Q: What does r2SCAN give for orthorhombic Sn₂RhCa (Cmcm, no. 63)?
A: The average interband ε2 from 800 to 2500 nm is 25.5, the mean absorption cross section per unit volume of a small sphere in water at wavelengths from 700 to 1350 nm is 8.2 μm² per μm³ and the mean absorption cross section per unit volume of a small sphere in water at wavelengths from 400 to 700 nm is 17.6 μm² per μm³.

Q: What does r2SCAN give for orthorhombic MnYC₂ (Cmcm, no. 63)?
A: The average interband ε2 from 800 to 2500 nm is 20.1, the mean absorption cross section per unit volume of a small sphere in water at wavelengths from 700 to 1350 nm is 5.7 μm² per μm³ and the mean absorption cross section per unit volume of a small sphere in water at wavelengths from 400 to 700 nm is 14.1 μm² per μm³.

Q: What does r2SCAN give for hexagonal Pt₂Si (P-62m, no. 189)?
A: The average interband ε2 from 800 to 2500 nm is 13.7, the mean absorption cross section per unit volume of a small sphere in water at wavelengths from 700 to 1350 nm is 3.3 μm² per μm³ and the mean absorption cross section per unit volume of a small sphere in water at wavelengths from 400 to 700 nm is 12.3 μm² per μm³.

Task: estimate the r2SCAN result for Nb3Mo3AlSi (R3).
Answer: average interband ε2 from 800 to 2500 nm 60.9, mean absorption cross section per unit volume of a small sphere in water at wavelengths from 700 to 1350 nm 3.7 μm² per μm³ and mean absorption cross section per unit volume of a small sphere in water at wavelengths from 400 to 700 nm 9.3 μm² per μm³

Q: What does r2SCAN give for CdIn (Cmcm)?
A: The average interband ε2 from 800 to 2500 nm is 64.1, the mean absorption cross section per unit volume of a small sphere in water at wavelengths from 700 to 1350 nm is 1.5 μm² per μm³ and the mean absorption cross section per unit volume of a small sphere in water at wavelengths from 400 to 700 nm is 5.0 μm² per μm³.

Q: What does r2SCAN give for orthorhombic IrRh₃RuV (Amm2, no. 38)?
A: The average interband ε2 from 800 to 2500 nm is 92.7, the mean absorption cross section per unit volume of a small sphere in water at wavelengths from 700 to 1350 nm is 1.9 μm² per μm³ and the mean absorption cross section per unit volume of a small sphere in water at wavelengths from 400 to 700 nm is 6.1 μm² per μm³.

Task: estimate the r2SCAN result for hexagonal Ga₂Cu₃Y (P6/mmm, no. 191).
Answer: average interband ε2 from 800 to 2500 nm 30.7, mean absorption cross section per unit volume of a small sphere in water at wavelengths from 700 to 1350 nm 6.5 μm² per μm³ and mean absorption cross section per unit volume of a small sphere in water at wavelengths from 400 to 700 nm 20.4 μm² per μm³

Task: estimate the r2SCAN+rVV10 result for tetragonal Pt₂Ru (P4/nmm, no. 129).
Answer: average interband ε2 from 800 to 2500 nm 98.4, mean absorption cross section per unit volume of a small sphere in water at wavelengths from 700 to 1350 nm 1.5 μm² per μm³ and mean absorption cross section per unit volume of a small sphere in water at wavelengths from 400 to 700 nm 8.1 μm² per μm³

Task: estimate the r2SCAN result for tetragonal Ir₂BaB₂ (I4/mmm, no. 139).
Answer: average interband ε2 from 800 to 2500 nm 10.5, mean absorption cross section per unit volume of a small sphere in water at wavelengths from 700 to 1350 nm 8.3 μm² per μm³ and mean absorption cross section per unit volume of a small sphere in water at wavelengths from 400 to 700 nm 14.1 μm² per μm³

Q: What does r2SCAN give for cubic Cu₄Si (P2₁3, no. 198)?
A: The average interband ε2 from 800 to 2500 nm is 51.2, the mean absorption cross section per unit volume of a small sphere in water at wavelengths from 700 to 1350 nm is 4.2 μm² per μm³ and the mean absorption cross section per unit volume of a small sphere in water at wavelengths from 400 to 700 nm is 14.7 μm² per μm³.